NbNiRuZn (space group I-4m2, tetragonal) by r2SCAN → wavelength (dip in reflectance) 400 nm, reflectance (dip in reflectance) 53 %